the gas-phase dissociation TaCl4(O2CH)⁺ → TaCl3(O2CH) + Cl⁺
functional: ωB97M-V//ωB97X-D3(BJ)
remark: not checked against measurements
0 K dissociation energy: 6.49 eV

hydroxylated monoclinic ZrO2(-111), with 4.5 bridging OH per nm², reaction butanal → C4H7O* + H* (as an enolate), 1.33 nm² cell
functional: HSE06-D3(BJ)//r2SCAN+rVV10
remark: not checked against measurements
energy of the adsorbed products relative to the separated reactants: -1.06 eV

bare Rh(111), C atom (bonded to 3 H and N; one of 8 alike) of intact adsorbed Sn(NMe2)4, coverage 1.01 per nm²
functional: PBEsol ΔSCF on r2SCAN+rVV10 geometries
remark: its lab check passed, but had no case like this; partly dissociated, with a bond stretched by over 18%; at best metastable, as a reacted form is lower; the hole is probably overscreened in this small cell; a charge-transfer final state, so the main line may lie higher
C 1s core-electron binding energy (CEBE) from E_F on a scale anchored to one measured line: 285.15 eV

bare Mo(110), inhibitor layer of pyridine (bound by pyridine → C5H4N* + ½ H2), 1.54 nm² cell
functional: r2SCAN+rVV10
remark: this method missed its lab check on layers' densities and losses
areal density at saturation (limit: no sites left, or further molecules bound more than 2.0 eV less strongly than the first): 4.6 molecules per nm²

adsorbate-free Co(0001), band of the antisymmetric C-H stretch of CH2 bonded to C and S (mixed with the antisymmetric C-H stretch of CH3 bonded to C; one mode per cell) at the reacting site after the step EtSH → SEt* + H* (EtSH dissociates at a bond to H), slab model with a cell area of 0.8 nm²
functional: DFT (PBEsol)
remark: the product may have lower forms
d_avg of the bonds involved in the stretching mode: 1.103 Å

gas-phase reaction B(OtBu)3 + HF → BF(OtBu)2 + tBuOH
functional: transition-state theory on r2SCAN-D4//PBE0-D3(BJ)
remark: not checked against measurements; the barrier from the reactants' complex may be much higher
log10 of the effective first-order rate constant in s⁻¹ for 100 Pa of coreactant at 200 °C: -3.3
log10 of the effective first-order rate constant in s⁻¹ for 100 Pa of coreactant at 300 °C: -2.2
log10 of the effective first-order rate constant in s⁻¹ for 100 Pa of coreactant at 400 °C: -1.5

AlH(CH₂CHCH₂)* → AlH* + CH₂CHCH₂* on Al/Ir-terminated IrAl(110)
functional: rev-vdW-DF2
remark: this method puts whole depositions too far uphill
reaction energy at infinite separation of the adsorbed species: -0.23 eV

adsorbate-free Ru(0001), band of the antisymmetric C-H stretch of CH3 bonded to N (2 modes per cell) at the reacting site before the step NMe2* + H* → HNMe2 (earlier: HNMe2 dissociates at a bond to H), slab model with a cell area of 1.0 nm²
functional: r2SCAN+rVV10
remark: not checked against measurements
absolute IR intensity A per cell (E-field perpendicular to the surface): 1.4 km/mol

amorphous In-Zn-O with In:Zn = 2:1, O atom (neighbours Zn at 1.97 Å (which has 4 O), In at 2.20 Å (5 O), In at 2.27 Å (7 O), In at 2.37 Å (6 O); 2.76 Å from the defect) at an O vacancy (charge +2; the missing O was bonded to 3 In; nearest metals In at 2.1 Å, In at 2.6 Å, In at 3.4 Å, In at 3.5 Å and In at 3.5 Å)
functional: r2SCAN ΔSCF
remark: not checked against measurements; a learned potential made the glass; without the cell's charged background, about 0.2 eV higher per unit of positive charge
ΔE_B(O 1s) with respect to the pristine-film O average: 0.11 eV

surface-bound SiCl on PtSi (011) in the b < a < c axis setting, Si-terminated
functional: RPBE//rev-vdW-DF2
remark: the same calculation in rev-vdW-DF2 missed its lab check; some starts fell apart, so it may be short-lived
formation energy referenced to gas-phase SiH₄, HCl and H₂: -0.71 eV

Zr (space group P6₃/mmc), O hopping between interstitial positions, fast-diffusion direction, little anisotropy, H₂O/H₂ atmosphere at 1 bar per gas, dilute-limit model excluding compound formation
functional: PBEsol + harmonic transition-state theory on rescaled r2SCAN geometries and vibrations
remark: the same calculation in r2SCAN missed its lab check on diffusivities; beyond the dilute limit, so only a formal value
log10 permeability in atoms/(m·s) at 100 °C: 38.4
log10 permeability in atoms/(m·s) at 400 °C: 30.4
log10 permeability in atoms/(m·s) at 800 °C: 26.9

underdense amorphous InGaZnO₄ of density 5.53 g/cm³, Ga atom (bonded to 4 O; 3.86 Å from the defect) at an O vacancy holding one H (charge +1; as H on metal; the missing O was bonded to 2 In, 1 Ga and 1 Zn; nearest metals Ga at 1.7 Å, Zn at 2.0 Å, In at 2.6 Å, In at 2.9 Å and Ga at 3.2 Å)
functional: HSE06 on r2SCAN geometries
remark: such values missed their lab check; a learned potential made the glass
⁷¹Ga QCC (C_Q): -7.6 MHz

contact between two (001) faces of C54-phase TiSi₂ with 3.4 interfacial nitrogen atoms per square nanometer, bottom-to-top sequence, in-plane close-packed directions aligned, indexed with a < b < c
functional: DFT (r2SCAN)
remark: this method missed its lab check; an idealized interface
W_sep,min: 2.86 J/m²

Si₃N₄, N primary knock-on atom (PKA), β-Si₃N₄, PKA off the threefold axes and bonded to 3 Si, 182-atom supercell, 0 K, recoil direction [-0.5 1 -0.5 -0.02], 62° from the direction to a bonded neighbor, impact parameter 0.0 Å with the N atom 4.8 Å ahead
functional: r2SCAN molecular dynamics
remark: not checked against measurements
stored energy of the relaxed damage for a recoil energy of 29.7 eV: 10.05 eV

Ta(NH₂)(HI) adsorbed on (10-11)-oriented ε-TaN terminated by nitrogen atoms
functional: rev-vdW-DF2
d(Ta–N) in the adsorbate: 2.10 Å
d(N–H) in the adsorbate: 1.02 Å

low quartz (SiO₂), Al_Si defect, total spin moment of 2 μB in the +1 charge state and 1 μB in the 0 charge state
functional: DD-r2SCAN
remark: the carrier changes its orbital on the way; from an extrapolated curve; such barriers missed their lab check, and real ones can be far lower
classical hole trapping barrier from configuration-coordinate potential energy curves, defect charge 0 before capture: 0.02 eV